First-principles data

| crystal | system | functional | metastable transition level above valence band (+1/0) [eV] | metastable transition level above valence band (0/-1) [eV] |
|---|---|---|---|---|
| aluminium nitride | Sn_Al | DFT (r2SCAN) | 4.04 | 3.81 |